First-principles data

formula, space group, case, functional, result
SrMg2Cl6, "P-31m, #162", -, hybrid DFT (HSE06), theoretical direct gap E_g^dir 6.96 eV
Sr3Sb2Te2S4, "R-3m, #166", -, r2SCAN+rVV10, bulk modulus B 39 GPa
Mn10Ge3Si3, "Amm2, #38", -, DFT (r2SCAN), ρ 6.66 g/cm3; energy above the convex hull of competing phases 11 meV atom⁻¹; cohesive energy E_c 3.89 eV per atom; density of states at the Fermi level 0.37 per eV per atom
SrMg2Ag4, "I4/mmm, #139", -, r2SCAN+rVV10, modulus of rigidity (G) 23 GPa; Young's modulus E 62 GPa
tetragonal Zn2TiO4, -, "start: r²SCAN, carriers: electrons", G0W0 from r2SCAN, "G0W0 electron effective mass along the lightest direction 1.60 mₑ; m_e* (G0W0, heaviest direction) 2.37 mₑ; assured electron density-of-states effective mass (G0W0) 1.93 mₑ; G₀W₀ conduction-band complexity factor 0.9; assured N_v*K* for electrons from one-shot GW 0.9"
Cr3RhN, "Pm-3m, #221", -, DFT-PBEsol, modulus of rigidity (G) 160 GPa; Young's modulus E 397 GPa
CaZn, "Cmcm, #63", (0 1 0) surface, RPBE, non-dissociative N2 adsorption energy with the RPBE functional -0.14 eV
Mn5Ga2Si, "I4/mmm, #139", (1 0 0) surface, DFT (r2SCAN), surface formation energy 1.6 J/m^2
BaY2PtO5, P4/mbm, -, hybrid DFT (HSE06), theoretical direct gap E_g^dir 4.09 eV
Ba2MnO3, C2/c, -, DFT (r2SCAN), E_form -2.6 eV per atom
rhombohedral Sb, R-3m, "(0001) surface, slab: large", RPBE, RPBE adsorption energy of OOH 4.142 eV
Ni8Si, "I4/mmm, #139", (3 0 1) surface, DFT-PBEsol, work function Φ 5.2 eV
Tl, "Fm-3m, #225", ISPIN = 1, DFT (r2SCAN), E_form 0.0 eV per atom
Ba2SiTe4, "P2_1/m, #11", -, HSE06+D3, E_form -1.3 eV per atom
Ta2Te, "P4/nmm, #129", -, vdW-DF3-opt2, net magnetization 0.0 μB/atom
Cu16FeIn7O32, "C2, #5", -, r2SCAN+U, bulk modulus B 170 GPa
orthorhombic Ni3(AsO4)2, -, "neutral V_{O} center, oxygen-rich environment", r2SCAN+U, defect formation energy 2.8 eV
MnCo7, "Fm-3m, #225", -, DFT (r2SCAN), E_form 0.0 eV per atom
Mg2RhCu3, "R-3m, #166", -, r2SCAN+rVV10, E_form -0.2 eV per atom
TiW8, "R-3, #148", -, DFT (r2SCAN), modulus of rigidity (G) 134 GPa; Young's modulus E 350 GPa
Cu2CdSiTe2S2, "C2, #5", -, hybrid DFT (HSE06), theoretical direct gap E_g^dir 1.62 eV
Cu3AuIn4Te8, "P1, #1", -, r2SCAN+rVV10, modulus of rigidity (G) 20 GPa; Young's modulus E 53 GPa
PrPdHg, "P-62m, #189", -, DFT (r2SCAN), ρ 10.70 g/cm3; energy above the convex hull of competing phases -35 meV atom⁻¹; density of states at the Fermi level 0.67 per eV per atom
Ba3Al2Si2, "Immm, #71", -, DFT (r2SCAN), E_form -0.5 eV per atom
ScHf3, "P6_3/mmc, #194", -, DFT (r2SCAN), modulus of rigidity (G) 61 GPa; Young's modulus E 150 GPa
LiYGa4, "P-6m2, #187", -, DFT (r2SCAN), modulus of rigidity (G) 55 GPa; Young's modulus E 130 GPa
double perovskite Ca2CrSbO6, -, (0 0 1) surface, r2SCAN+U, H adsorption energy at an anion site -1.01 eV
Mo3Ni, "Pm-3n, #223", "(2 2 1) surface, ISPIN = 1", DFT (r2SCAN), surface formation energy 3.0 J/m^2
MgCd3S4, "P-43m, #215", -, hybrid DFT (HSE06), theoretical direct gap E_g^dir 2.70 eV; theoretical energy gap including spin-orbit interaction 2.67 eV
AgGaTe2, "I-42d, #122", -, DFT (r2SCAN), net magnetization 0.0 μB/atom
YCu2Al5, "Immm, #71", -, "r2SCAN, from the Fermi surface", ⟨ω_p⟩ 4.78 eV
stannite Cu2CdSiTe4, "I-42m, #121", -, derived from a search for surface states (r2SCAN+rVV10), fraction of the bulk semilocal band gap retained at the surface 100 %